First-principles data

Calculations on a neutral Pt vacancy in Pt2CuAl (space group I4/mmm) (32-atom cell) with r2SCAN-L yield a density of states within about 0.4 eV of the Fermi energy of 0.261 states/eV per atom.
Calculations on Cd substituting for Au (site 1 of 2) in Au4InSb (space group P2/c) (1 in 16) with DFT (PBEsol) yield a density of states within about 0.4 eV of the Fermi energy of 0.359 states/eV per atom.
Calculations on neutral Ni_Y in Y₂IrNi₃ (space group R-3m) (calculated in a cell of 24 atoms) with DFT (r2SCAN) yield a density of states within about 0.4 eV of the Fermi energy of 0.849 states/eV per atom.
With DFT (PBEsol), we obtain for Ag₅In₂Sn (space group Pmmm) (remark: doubtful: the k-mesh, or the interpolation on it, may be too coarse) a density of states within about 0.4 eV of the Fermi energy of 0.327 states/eV per atom.
Calculations on CuPd₆AuSn₄ (space group P-3m1) with rev-vdW-DF2 yield a density of states within about 0.4 eV of the Fermi energy of 0.361 states/eV per atom.
With r2SCAN+rVV10, we obtain for a neutral H interstitial in TiIrGe (space group Pnma) (24-atom cell) a density of states within about 0.4 eV of the Fermi energy of 0.598 states/eV per atom.
Calculations on Nb₄MnRuIr₆ (space group C2/m) with DFT (PBEsol) (remark: doubtful: it relaxed to a cell whose proportions differ from the given one's by over 8%) yield a density of states within about 0.4 eV of the Fermi energy of 0.611 states/eV per atom, a spin polarization around the Fermi energy of -10.77 %, a frequency of the highest optical mode at Γ in the computed cell of 245.0 1/cm, a maximum local spin moment of 1.413 μB and a mixing energy relative to Nb₂RuIr₃ and Nb₂MnIr₃ in the Cmmm structure of 1.559 meV/atom.
With DFT (r2SCAN), we obtain for In8As3Sb5 (space group P-1) a density of states within about 0.4 eV of the Fermi energy of 0.518 states/eV per atom, a polycrystalline shear modulus in the Voigt-Reuss-Hill approximation of 21.53 GPa, a Hill Young's modulus EH of 57.33 GPa and a Poisson's ratio (Voigt–Reuss–Hill average) of 0.332.
Calculations on Cd_Sc in Sc₃TiN₄ (space group Pm-3m) (16.7% Cd substitution) with DFT (r2SCAN) yield a density of states within about 0.4 eV of the Fermi energy of 0.169 states/eV per atom.
Calculations on neutral V_Ag in Pd₆Ag₂Ge (space group P-62m) (calculated in a cell of 27 atoms) with DFT (PBEsol) yield a density of states within about 0.4 eV of the Fermi energy of 0.672 states/eV per atom.
Calculations on a neutral H interstitial in Sc6PtCu5 (space group Cmmm) (36-atom cell) with hybrid DFT (HSE06) yield a density of states within about 0.4 eV of the Fermi energy of 0.495 states/eV per atom.
With DFT (r2SCAN), we obtain for Ag₄Au₄Al (space group Cm) a density of states within about 0.4 eV of the Fermi energy of 0.276 states/eV per atom.
With DFT (r2SCAN), we obtain for neutral Ge_Mo (next to 2 V) in VMo₅Ge₂ (space group P-4m2) (calculated in a cell of 32 atoms) a density of states within about 0.4 eV of the Fermi energy of 0.537 states/eV per atom.
Calculations on neutral V_Sc in ScRhCoIn (space group F-43m) (calculated in a cell of 32 atoms) with r2SCAN+rVV10 yield a density of states within about 0.4 eV of the Fermi energy of 0.444 states/eV per atom.
Calculations on ScTiNi (space group Pnma) with vdW-DF2 yield a density of states within about 0.4 eV of the Fermi energy of 0.948 states/eV per atom.
With DFT (LDA), we obtain for neutral Zr_Y in YZrB₄ (space group P6/mmm) (calculated in a cell of 24 atoms) a density of states within about 0.4 eV of the Fermi energy of 0.194 states/eV per atom.